DFT results

the reaction Ni(Me-amd)2* + O* → Ni(CH3NC(CH3)NCH2)(Me-amd)* + OH* on Ni(111) (Me-amd: N,N'-dimethylacetamidinate) was studied in rev-vdW-DF2 (remark: the barrier may be too low, as DFT didn't follow the whole path), where its C-H distance in the transition state (breaking bond) equals 1.63 Å, its H-O distance in the transition state (forming bond) equals 1.07 Å, its magnitude of the transition state's imaginary frequency (rigid slab) equals 412 cm-1, its net Bader charge on the adsorbate in the transition state equals -1.20 e and its zero-point correction to the forward barrier equals -0.16 eV. CH₂C(ads) → CHC(ads) + H(ads) on Ir(111) at a N precoverage of 3.9 nm⁻² (lateral cell area: 1.03 nm²) was studied in rev-vdW-DF2, where its C-H distance in the transition state (breaking bond) equals 1.64 Å, its magnitude of the transition state's imaginary frequency (rigid slab) equals 982 cm-1, its net Bader charge on the adsorbate in the transition state equals -0.35 e and its zero-point correction to the forward barrier equals -0.20 eV.